Computed values

1. Rb2Li2GeO4 [P-1, No. 2]: r²SCAN rms vibrational amplitude of Rb in the a direction at 298 K 0.134 angstrom, rms vibrational amplitude of Rb in the b direction at 298 K 0.136 angstrom, rms displacement of Rb along c at 298 K 0.134 angstrom, rms vibrational amplitude of Li in the a direction at 298 K 0.111 angstrom, rms vibrational amplitude of Li in the b direction at 298 K 0.108 angstrom, rms displacement of Li along c at 298 K 0.118 angstrom
2. Ca3Zn2P4 (calcium zinc phosphide) [C2/m, No. 12]: r²SCAN rms vibrational amplitude of P in the a direction at 298 K 0.087 angstrom, rms vibrational amplitude of P in the b direction at 298 K 0.095 angstrom, rms displacement of P along c at 298 K 0.087 angstrom
3. X2-scandium monosilicate: r²SCAN rms vibrational amplitude of O in the a direction at 298 K 0.084 angstrom, rms vibrational amplitude of O in the b direction at 298 K 0.084 angstrom, rms displacement of O along c at 298 K 0.086 angstrom
4. BaGeN2 [Cmce, No. 64]: r²SCAN rms vibrational amplitude of N in the a direction at 298 K 0.099 angstrom, rms vibrational amplitude of N in the b direction at 298 K 0.096 angstrom, rms displacement of N along c at 298 K 0.097 angstrom
5. Pt6Si5 [P21/m]: r²SCAN rms vibrational amplitude of Pt in the a direction at 298 K 0.069 angstrom, rms vibrational amplitude of Pt in the b direction at 298 K 0.085 angstrom, rms displacement of Pt along c at 298 K 0.066 angstrom, rms vibrational amplitude of Si in the a direction at 298 K 0.089 angstrom, rms vibrational amplitude of Si in the b direction at 298 K 0.071 angstrom, rms displacement of Si along c at 298 K 0.081 angstrom
6. LaAuSb (lanthanum gold antimonide) [P63/mmc, No. 194]: r2SCAN+rVV10 rms displacement of La along c at 298 K 0.084 angstrom, root mean square atomic displacement (La, ⊥ c, 298 K) 0.084 angstrom, rms displacement of Au along c at 298 K 0.128 angstrom, root mean square atomic displacement (Au, ⊥ c, 298 K) 0.095 angstrom, rms displacement of Sb along c at 298 K 0.090 angstrom, root mean square atomic displacement (Sb, ⊥ c, 298 K) 0.080 angstrom
7. La2SnO5 (lanthanum tin oxide) [Pnma, No. 62]: r²SCAN rms vibrational amplitude of La in the a direction at 298 K 0.118 angstrom, rms vibrational amplitude of La in the b direction at 298 K 0.071 angstrom, rms displacement of La along c at 298 K 0.096 angstrom, rms vibrational amplitude of Sn in the a direction at 298 K 0.072 angstrom, rms vibrational amplitude of Sn in the b direction at 298 K 0.058 angstrom, rms displacement of Sn along c at 298 K 0.068 angstrom
8. BaZnSi (barium zinc silicide) [P63/mmc, No. 194]: r²SCAN rms displacement of Ba along c at 298 K 0.106 angstrom, root mean square atomic displacement (Ba, ⊥ c, 298 K) 0.103 angstrom, rms displacement of Zn along c at 298 K 0.104 angstrom, root mean square atomic displacement (Zn, ⊥ c, 298 K) 0.095 angstrom, rms displacement of Si along c at 298 K 0.118 angstrom, root mean square atomic displacement (Si, ⊥ c, 298 K) 0.086 angstrom
9. BaYCuCoO5 [P4mm]: r2SCAN+U rms displacement of Ba along c at 298 K 0.097 angstrom, root mean square atomic displacement (Ba, ⊥ c, 298 K) 0.077 angstrom, rms displacement of Y along c at 298 K 0.077 angstrom, root mean square atomic displacement (Y, ⊥ c, 298 K) 0.066 angstrom, rms displacement of Cu along c at 298 K 0.089 angstrom, root mean square atomic displacement (Cu, ⊥ c, 298 K) 0.058 angstrom
10. Li2B3O4F3 [P212121, No. 19]: r²SCAN rms vibrational amplitude of Li in the a direction at 298 K 0.142 angstrom, rms vibrational amplitude of Li in the b direction at 298 K 0.141 angstrom, rms displacement of Li along c at 298 K 0.121 angstrom, rms vibrational amplitude of B in the a direction at 298 K 0.128 angstrom, rms vibrational amplitude of B in the b direction at 298 K 0.089 angstrom, rms displacement of B along c at 298 K 0.095 angstrom
11. SbSe2 [C2/m, No. 12]: r2SCAN+rVV10 rms vibrational amplitude of Sb in the a direction at 298 K 0.141 angstrom, rms vibrational amplitude of Sb in the b direction at 298 K 0.141 angstrom, rms displacement of Sb along c at 298 K 0.143 angstrom, rms vibrational amplitude of Se in the a direction at 298 K 0.124 angstrom, rms vibrational amplitude of Se in the b direction at 298 K 0.124 angstrom, rms displacement of Se along c at 298 K 0.130 angstrom
12. IrSiS [P21/c]: r²SCAN rms vibrational amplitude of S in the a direction at 298 K 0.062 angstrom, rms vibrational amplitude of S in the b direction at 298 K 0.060 angstrom, rms displacement of S along c at 298 K 0.061 angstrom
13. La6FeGe2S14 [P3, No. 143]: r²SCAN rms displacement of S along c at 298 K 0.096 angstrom, root mean square atomic displacement (S, ⊥ c, 298 K) 0.098 angstrom
14. beta-silyl rubidium: r²SCAN rms vibrational amplitude of H in the a direction at 298 K 0.241 angstrom, rms vibrational amplitude of H in the b direction at 298 K 0.223 angstrom, rms displacement of H along c at 298 K 0.234 angstrom
15. β-MnO2 [P42/mnm]: r2SCAN+U rms displacement of Mn along c at 298 K 0.046 angstrom, root mean square atomic displacement (Mn, ⊥ c, 298 K) 0.049 angstrom, rms displacement of O along c at 298 K 0.057 angstrom, root mean square atomic displacement (O, ⊥ c, 298 K) 0.069 angstrom
16. Ba3Si2As4 [C2/c]: r2SCAN+rVV10 rms vibrational amplitude of Ba in the a direction at 298 K 0.112 angstrom, rms vibrational amplitude of Ba in the b direction at 298 K 0.108 angstrom, rms displacement of Ba along c at 298 K 0.122 angstrom, rms vibrational amplitude of Si in the a direction at 298 K 0.091 angstrom, rms vibrational amplitude of Si in the b direction at 298 K 0.095 angstrom, rms displacement of Si along c at 298 K 0.099 angstrom
17. PdB2O4 [I-42d, No. 122]: r²SCAN rms displacement of Pd along c at 298 K 0.055 angstrom, root mean square atomic displacement (Pd, ⊥ c, 298 K) 0.054 angstrom, rms displacement of B along c at 298 K 0.058 angstrom, root mean square atomic displacement (B, ⊥ c, 298 K) 0.057 angstrom, rms displacement of O along c at 298 K 0.063 angstrom, root mean square atomic displacement (O, ⊥ c, 298 K) 0.060 angstrom
18. V5Te4 [C2/m]: r²SCAN rms vibrational amplitude of V in the a direction at 298 K 0.083 angstrom, rms vibrational amplitude of V in the b direction at 298 K 0.076 angstrom, rms displacement of V along c at 298 K 0.084 angstrom, rms vibrational amplitude of Te in the a direction at 298 K 0.081 angstrom, rms vibrational amplitude of Te in the b direction at 298 K 0.080 angstrom, rms displacement of Te along c at 298 K 0.083 angstrom
19. SrAu2P4 (strontium gold phosphide) [Fddd, No. 70]: r²SCAN rms vibrational amplitude of Sr in the a direction at 298 K 0.134 angstrom, rms vibrational amplitude of Sr in the b direction at 298 K 0.161 angstrom, rms displacement of Sr along c at 298 K 0.145 angstrom, rms vibrational amplitude of Au in the a direction at 298 K 0.118 angstrom, rms vibrational amplitude of Au in the b direction at 298 K 0.109 angstrom, rms displacement of Au along c at 298 K 0.127 angstrom
20. AuCrTe4 (gold chromium telluride) [P2/m, No. 10]: r2SCAN+rVV10 rms vibrational amplitude of Te in the a direction at 298 K 0.105 angstrom, rms vibrational amplitude of Te in the b direction at 298 K 0.096 angstrom, rms displacement of Te along c at 298 K 0.107 angstrom
21. Na2BaMg(PO4)2 [P-3]: r²SCAN rms displacement of Na along c at 298 K 0.135 angstrom, root mean square atomic displacement (Na, ⊥ c, 298 K) 0.116 angstrom, rms displacement of Ba along c at 298 K 0.069 angstrom, root mean square atomic displacement (Ba, ⊥ c, 298 K) 0.105 angstrom, rms displacement of Mg along c at 298 K 0.074 angstrom, root mean square atomic displacement (Mg, ⊥ c, 298 K) 0.077 angstrom
22. orthorhombic zinc germanium dinitride: r²SCAN rms vibrational amplitude of N in the a direction at 298 K 0.064 angstrom, rms vibrational amplitude of N in the b direction at 298 K 0.063 angstrom, rms displacement of N along c at 298 K 0.063 angstrom
23. LaNiF5 (lanthanum nickel fluoride) [C2/c, No. 15]: r2SCAN+U rms vibrational amplitude of La in the a direction at 298 K 0.080 angstrom, rms vibrational amplitude of La in the b direction at 298 K 0.088 angstrom, rms displacement of La along c at 298 K 0.085 angstrom, rms vibrational amplitude of Ni in the a direction at 298 K 0.083 angstrom, rms vibrational amplitude of Ni in the b direction at 298 K 0.083 angstrom, rms displacement of Ni along c at 298 K 0.089 angstrom
24. Cu2ZnO4 (copper zinc oxide) [I41/a, No. 88]: r²SCAN rms displacement of Cu along c at 298 K 0.060 angstrom, root mean square atomic displacement (Cu, ⊥ c, 298 K) 0.069 angstrom, rms displacement of Zn along c at 298 K 0.073 angstrom, root mean square atomic displacement (Zn, ⊥ c, 298 K) 0.087 angstrom, rms displacement of O along c at 298 K 0.071 angstrom, root mean square atomic displacement (O, ⊥ c, 298 K) 0.090 angstrom